First-principles data

According to r2SCAN meta-GGA, germanium at the cadmium position in stannite Cu2CdSnS4 (1 out of 4) has a calculated width of the largest electronic gap close to E_F of 0.259 eV and a calculated E_gap (HOMO-LUMO) of 0.259 eV. When undoped Cu2CdSnS4 (I-42m) is measured, the band gap is 1.37 eV.